Computed values

According to r2SCAN, Cu2 S2 Se2 Si1 Zn1 [#5] has a density of 4.73 g/cc, an E_hull (compound itself excluded from the hull) of 10 meV per atom and a cohesive energy of 3.69 eV atom⁻¹.

At the r2SCAN level, a neutral missing Mn atom in Al1 Mn1 Pt2 [#139] (manganese chemical potential at its upper limit) shows a ΔEf of 1.25 eV.

According to r2SCAN+rVV10, Ag1 Ca2 O6 Sb1 [#14] has a net magnetic moment μ of 0.00 μ_B/atom.

According to r2SCAN, Ge2 Rh1 U2 [#12] (remark: the magnetic order is undecided) has a maximum on-site magnetic moment of 2.29 μB, a Js of 0.00 T, a spin polarization ratio at the Fermi energy (absolute value) of 0.00 % and an energy gain of the FM state over the most stable alternative spin configuration of -2 meV per magnetic atom.

At the PET-OMat level, Ga1 Ni2 O4 [#227] (temperature: 1600) shows a difference between the highest and lowest coefficients of linear thermal expansion along the lattice axes over 300–1600 K, from molecular dynamics with a universal machine-learning interatomic potential of 0.0 ppm/°C.

At the RPBE level, the (2 0 1̄) surface plane of Cu1 Ge3 Nd3 [#12] (remark: on (20−1), next to Nd) shows a RPBE energy barrier for dissociative chemisorption of CH₄(g) of 1.439 eV, an ETS for CH₄ dissociation in RPBE of 1.44 eV and an E_ads(dissociated CH₄, adjacent fragments, RPBE) of 0.56 eV.

According to HSE06, Be1 O2 Zn1 [#33] has an electron complexity factor (HSE06) of 1, a HSE06 electron effective mass along the lightest direction of 0.39 m₀, a me* (HSE06, heaviest direction) of 0.44 m₀, an assured electron complexity factor (HSE06) of 1, an assured m*_DOS,e (HSE06) of 0.40 m₀ and a smallest HSE06 direct gap between the first and second conduction bands near the band edge (up to 5 eV) of 3.53 eV.

According to the study of adsorption in HSE06 (starting from r2SCAN's structures), the (10-10) surface of Y2Ni12Si7 [P-6] has an adsorption energy E_ads of H at the HSE06 level of -0.87 eV.

According to r2SCAN, Pt7 S8 Sn8 W1 [#1] has an E_f of -0.54 eV atom⁻¹.

At the r2SCAN level, the (0 1 0) surface plane of Hf1 N1 Zr2 [#36] shows a meta-GGA (r2SCAN) adsorption energy for *H of -1.205 eV.

According to r2SCAN, the (0 1 0) surface plane of In3 Nd2 Rh4 [#12] has an E_surf of 0.93 J/m^2.

At the r2SCAN level, interstitial Cu in akimotoite (MgSiO3) [R-3] shows a ΔV_rel(Cu_i) of 18.0 Å3.

According to r2SCAN+rVV10, Ca6 Se8 Zr1 [#225] has a net magnetic moment μ of 0.00 μ_B/atom.

According to r2SCAN, Mo7 Si1 W24 [#225] has a bulk elastic modulus of 307 GPa.

At the DD-r2SCANH with spin-orbit coupling level, Al2SbP [P-4m2] shows an energy by which the lowest direct gap exceeds the band gap with the DD-r2SCANH functional of 0.01 eV.

At the the study of a defect (r2SCAN, against HSE06's band edges) level, Mo-site Cr in Mo3 O8 Zn2 [#186] shows a defect formation energy for a midgap Fermi level, minimized over the allowed atomic chemical potentials of 1.06 eV.